crystal & symmetry & case & theory & theoretical Eg [eV] \\
\hline
RuPdSi2 & Fm-3m & on the lattice of RuPdGa2 & DFT-HSE06 & 0.00 \\
KLiMgTe2 (potassium lithium magnesium telluride) & I-4m2, tetragonal & - & DFT-PBEsol & 2.15 \\